ordered CdTe₀.₅Se₀.₅ (space group I4̄2d); DFT-r2SCAN; mean static relative permittivity εs: 10.3; mean polar optical phonon energy: 23 meV; mean phonon frequency: 14 meV
NaBa₃NbO₆ (space group R3̄c); DFT-r2SCAN; mean static relative permittivity εs: 22.1; mean polar optical phonon energy: 61 meV; mean phonon frequency: 32 meV
SrMg₂(PO₄)₂ (space group P3̄); DFT-r2SCAN; mean static relative permittivity εs: 6.7; mean polar optical phonon energy: 48 meV; mean phonon frequency: 59 meV
AgCdGaTe₃ (space group Cm); DFT-r2SCAN; mean static relative permittivity εs: 12.4; mean polar optical phonon energy: 21 meV; mean phonon frequency: 14 meV